First-principles data

Compound	Space group	Case	Functional	Remark	Only stable charge [e]
ordered Ga$_{0.75}$Al$_{0.25}$P	P$\bar{4}$3m	phosphorus-site antimony, alloy with ordered site occupancies	DD-RSH-CAM	-	0.00
macedonite (lead titanate)	-	lead-site strontium	DD-RSH-CAM	-	0.00
ordered Mg$_{0.75}$Cd$_{0.25}$Te	P$\bar{4}$3m	magnesium-site manganese, alloy with ordered site occupancies	DD-RSH-CAM	this method missed its lab check	0.00
rhombohedral bismuth selenide	-	bismuth-site arsenic	r2SCAN+rVV10 with HSE06 band edges	this method missed its lab check	0.00
zinc-blende aluminum antimonide	-	aluminum-site scandium	r2SCAN+rVV10 with HSE06 band edges	-	0.00
BiSbTe$_3$	P2/m	bismuth-site scandium, alloy with ordered site occupancies	HSE06	this method missed its lab check	0.00
stibnite antimony trisulfide	-	lithium interstitial	HSE06	the carriers may be the host's own; a lower state may be missing; a further charge may be stable; this method missed its lab check	1
wurtzite cadmium selenide	-	argon interstitial	DD-RSH-CAM	a lower state may be missing; this method missed its lab check	0.00
zinc-blende indium antimonide	F$\bar{4}$3m	indium-site potassium	HSE06	a further charge may be stable; this method missed its lab check	0.00